First-principles data

Task: estimate the GGA-PBE result for tetragonal Gd1 Hg1 In1 Na1 (P4/nmm).
Answer: largest spin moment on one atom 6.984 μB

Q: What does HSE give for siderite (FeCO3) (R-3c)?
A: The largest spin moment on one atom is 3.704 μB.
Experiment gives it an ordered moment of 5 μB (calcite type, for Fe, neutron diffraction).